DFT results

Q: What does RPBE//rev-vdW-DF2 give for the reaction SiH* → H* + Si* on Rh(100) (remark: the saddle is mainly another motion than the bond's breaking)?
A: The activation barrier from the adsorbed reactant is 0.60 eV.